First-principles data

Within DFT (PBEsol), the band of the rock of SiH2 bonded to two Si (mixed with the rock of GeH2 bonded to two Si; one mode per cell) at the reacting site before the step H* + H* → H2(g) (with one atom from each of two neighbouring top atoms that aren't dimerised (SiH-H and GeH-H); each site atom also has an outer H) on H-terminated Si(001)-(2×1) (in-plane cell area of 2.4 nm²) (remark: less sure, as it couples to atoms that were held) is found to have a vibrational frequency in the harmonic approximation of 380 1/cm.
Within r2SCAN+rVV10, a gain peak (mostly the Mo-N stretch of N bonded to C and Mo) in the infrared difference spectrum (after less before, reacting groups only, field normal to the surface, 20 cm-1 line width) of the step O-H* + Mo(NtBu)2(NMe2)2 → O-Mo(NtBu)2(NMe2)* + HNMe2 on α-cristobalite SiO₂(101) surface with 4.9 single silanol groups per nm² (in-plane cell area of 1.6 nm²) (remark: such values missed their lab check in r2SCAN+rVV10; the product may have lower forms) is found to have a vibrational frequency in the harmonic approximation of 1118 1/cm.